Computed values

monoclinic Zn2HgAsI3 (space group Pm, No. 6), +1.6% biaxial strain in the (010) plane by HSE06 (remark: without LO-TO splitting) => maximum zone-center phonon frequency (no LO-TO splitting) 252 cm-1